Computed values

LiLaMg2 (No. 63) by r²SCAN -> intrinsic coherence length ξ_0 from r²SCAN 591 nm, intrinsic London penetration depth calculated with r²SCAN 93 nm, λ⟨ω²⟩ 127 meV², logarithmic average phonon frequency ω_log in r2SCAN 9.8 meV